DFT results

* Ba₂ZrTiO₆ (No. 225), uniaxially strained by +0.75% along [111]: TM computed smallest direct gap 2.429 eV